compound  space group  system  method  remark  result
Ba4CaO5  I4/m  -  PBEsol  -  calculated smallest direct gap 2.037 eV
CoSe  No. 225  -  MACE-MPA-0 (machine-learned potential)  -  highest zone-centre vibration of the computed cell 119.0 cm⁻¹
CaAg$_6$Ge$_2$  No. 123  -1% biaxial strain in the (001) plane  r2SCAN  -  lattice constant a 4.308 Å; lattice constant c 9.181 Å; density 8.113 g/cm³; mean distance to the nearest neighbour 2.700 Å; longest distance from Ag to its first shell of neighbours 3.387 Å; strain normal to the (001) plane 1.229 %
Na3AuTe2  I4_132  -  M08-SO  -  calculated band gap 4.14 eV
Ti$_2$W$_7$  No. 164  +1.2% uniaxial strain along [1-100]  EAM (force field)  -  volume 16.4 Å³/atom
LaAu$_2$Si$_2$  No. 129  -  PET-OMat-S (machine-learned potential)  without LO-TO splitting  top optical phonon 314 cm-1
CdI3  C2  +2.4% biaxial strain in the (100) plane, other dimensions held  r2SCAN+rVV10  -  median energy of the optical transitions 5.336 eV
Cd$_4$SnO$_5$  No. 139  -  MACE-MPA-0 (machine-learned potential)  without LO-TO splitting  top optical phonon 382 cm-1
PtSiGe  No. 74  -  TM  doubtful: it includes the strain energy of another functional's geometry  energy relative to the P4/nmm order 14.34 meV/atom
MgCeNi$_2$P$_2$  No. 164  -  PBEsol  -  volume 15.1 Å³/atom
C$_2$H$_8$N$_4$O$_3$  No. 14  -  r2SCAN+D3(BJ)  -  lattice constant a 8.950 Å; lattice constant b 4.804 Å; lattice constant c 13.19 Å; density 1.595 g/cm³; mean distance to the nearest neighbour 1.075 Å; β of the conventional cell 92.53 °
Sn$_2$SeO$_5$  No. 114  -  HSE06  -  calculated band gap 4.07 eV